Task: estimate the r²SCAN result for B migration by the interstitial mechanism in CoAl (space group Pm-3m) (at the highest saddle for diffusion in three dimensions, B next to 4 Co and 2 Al) (remark: run without spin, though r2SCAN would give the crystal moments).
Answer: d_min(B-Co) 1.82 Å, d_min(B-Al) 1.94 Å, distance from B to the nearest ideal Al lattice site 1.49 Å and B jump distance 1.41 Å

Q: What does r²SCAN give for B substituting for Si at the Σ3 (112)[1-10] symmetric tilt grain boundary in fluorite CoSi2 (0.96 solute atoms per nm²)?
A: The minimum B–Co separation is 1.95 Å, the minimum B–Si separation is 2.28 Å, the Bader charge on the boron solute is -0.30 e and the expansion normal to the boundary relative to the clean boundary is -0.05 Å.